Task: estimate the HSE result for a regular Ge-Ge bond with 2 added F in the interfacial region of GeO2 on Ge(001) (in the germanium, 1.1 Å away from interface 1) (remark: one site in one model).
Answer: net spin magnetic moment in charge state +2 0.00 μB

Q: What does r²SCAN give for a Zn atom (bonded to 4 O and 1 H; to 4 O without the defect; 2.11 Å from the defect) at interstitial H (charge -1; as H on metal; nearest metals Ga at 1.5 Å, Zn at 2.1 Å, Ga at 2.7 Å, Zn at 2.9 Å and Ga at 3.1 Å) in amorphous gallium zinc oxide with an atomic Ga:Zn ratio of 1:1 (remark: not checked against measurements; a learned potential made the glass; usually not the lowest form at this charge; includes a lasting rearrangement of the glass; without the cell's charged background, about 0.2 eV higher per unit of positive charge; with the core hole its sign may differ)?
A: The Zn 1s XPS binding energy shift (initial-state approximation) referenced to the mean of all Zn sites in the defect-free film is 0.13 eV and the initial-state Zn 1s core-level binding energy shift relative to the same atom in the defect-free structure is 0.20 eV.